We ran PBEsol on r2SCAN+rVV10 geometries on CaTiO3 (perovskite, 8 f.u.) with Er-for-Ti substitution (×2) and O vacancy (×1) (minimum-energy configuration among those sampled, fully optimized, P1 symmetry, a ≤ b ≤ c in pseudocubic notation) (remark: not checked against measurements) and found that its mean Born effective charge of Er along a is 4.33 e, its mean Born effective charge of Er along b is 4.42 e, its mean Born effective charge of Er along c is 4.65 e, its mean Born effective charge of O along a is -2.71 e, its mean Born effective charge of O along b is -2.66 e and its mean Born effective charge of O along c is -2.52 e.